Computed values

crystal; space group; case; functional; remark; result
V2HfBaO8; P-3m1; -; DFT (r2SCAN); without LO-TO splitting; maximum zone-center phonon frequency (no LO-TO splitting) 989 cm-1
Pb2SrSiCl2; C2/m; -; hybrid DFT (HSE06); -; Γ-point frequency of the computational cell's topmost phonon branch 323.3 cm-1
TaHf2C2; R-3m; -; DFT (r2SCAN); -; ρλ product along [001] 13.15 10⁻¹⁶ Ω m²
AsSeBr; P21/m; -; rev-vdW-DF2; -; formation energy per atom -0.42 eV atom⁻¹
BiLu2AsO8; C2; (001) biaxial strain, ε = +1.2%; DFT (r2SCAN); doubtful: the cells may differ in a second way, such as a distortion that only some of them made, so their differences needn't come from the stated change; "softest optical mode frequency at q = 0 (negative if unstable) 70.36 cm-1; one-third of the trace of the high-frequency dielectric tensor 4.609"
NbTiCN; P4mm; -; DFT (LDA); doubtful: it includes the strain energy of another functional's geometry; formation energy per atom -1.30 eV atom⁻¹
Ga2Co3B2; Cmmm; -; HSEsol; -; V/N 9.4 Å³ per atom
ordered CsSrSb0.5As0.5; P4mm; -; DFT (r2SCAN); -; "softest optical mode frequency at q = 0 (negative if unstable) 28.60 cm-1; κl,avg (300 K) 0.729 W m-1 K-1; lattice thermal conductivity perpendicular to the c axis at 300 K 0.861 W m-1 K-1; lattice thermal conductivity κL along c at 300 K 0.464 W m-1 K-1; isotropic average of the lattice thermal conductivity tensor at 300 K in the absence of isotopic disorder 0.730 W m-1 K-1"